| formula | symmetry | system | functional | remark | result |
|---|---|---|---|---|---|
| Co2ZnAs | Fm-3m | - | PBEsol | - | lowest optical phonon at the zone centre (negative if imaginary) 179.9 cm⁻¹ |
| gallium orthovanadate | Cmmm, no. 65 | at 5 GPa | PBE | - | calculated smallest direct gap 0.370 eV |
| tungsten(IV) oxide | P63/mmc, no. 194 | - | HSE06@PBE | - | calculated band gap 1.95 eV |
| PdCoB | Fmmm | - | PET-OMat-S (machine-learned potential) | without LO-TO splitting | highest zone-center phonon frequency 447 cm-1 |
| AgCu2Sn | P-6m2, no. 187 | -0.8% biaxial strain in the (0001) plane | rSCAN | - | density of states within about 0.2 eV of the Fermi level 0.398 states/eV per atom; mean Fermi velocity 10.03 10⁵ m/s |
| RuAl5 | Amm2, no. 38 | - | MACE-MPA-0 (machine-learned potential) | - | bulk modulus 112 GPa |
| Sn2SbVO6 | Amm2, no. 38 | - | PBE | - | lowest optical phonon at the zone centre (negative if imaginary) -123.3 cm⁻¹ |
| Pb3ZrTi2O9 | Pmm2, no. 25 | -0.8% biaxial strain in the (001) plane | PET-OMat-S (machine-learned potential) | - | volume 14.4 Å³/atom |
| ordered InAs0.5P0.5 | P-4m2, no. 115 | - | PBEsol | - | density of states within about 0.2 eV of the Fermi level 0.403 states/eV per atom; mean Fermi velocity 9.502 10⁵ m/s |
| ScInAl2O6 | R3, no. 146 | -1% biaxial strain in the (0001) plane | PBEsol | doubtful | hole mass (harmonic mean over directions) 1.978 m_e |
| HfMn | Pm-3m, no. 221 | - | r2SCAN | doubtful: the cell isn't fully relaxed | density of states within about 0.2 eV of the Fermi level 1.386 states/eV per atom; mean Fermi velocity 3.656 10⁵ m/s; spin polarisation near the Fermi level -45.21 %; largest spin moment on one atom 2.417 μB |
| Al2GaAs3 | P3m1 | - | r2SCAN | doubtful: it includes the strain energy of another functional's geometry | formation energy -0.58 eV/atom |